First-principles data

[SevenNet-l3i5 (machine-learned potential)] ordered Ta0.5Nb0.5As0.5P0.5 (Pmm2), -3% biaxial strain in the (001) plane: average volume per atom = 16.6 Å^3/atom
[DFT (PBEsol)] F1 K3 O4 (I4/mmm): enthalpy of formation = -1.28 eV per atom
[HSEsol+SOC] InNbO4 (P2/c): calculated smallest direct gap = 4.884 eV
[PBEsol+D3(BJ)] Cd1 F2 I2 Rb2 (I4/mmm), -0.5% biaxial strain in the (001) plane: average volume per atom = 25.9 Å^3/atom